Simulation summary

clean GaSb(110) with adsorbed AlCl3, molecular adsorption, coverage 0.63 nm⁻² / ωB97M-V//r²SCAN+rVV10 (remark: the same calculation in r2SCAN+rVV10 missed its lab check) / binding energy relative to ½ Al2Cl6 (negative = more stable than ½ Al2Cl6) -1.19 eV
system of one Ne atom and a single unsupported 1H-WSe2 sheet without defects / rev-vdW-DF2 on r²SCAN+rVV10 geometries (remark: r2SCAN+rVV10 missed its lab check on the few such cases measured) / physisorption energy E_phys (negative if exothermic) -0.049 eV / potential energy at the intrapore minimum (free-gas limit taken as zero) 7.25 eV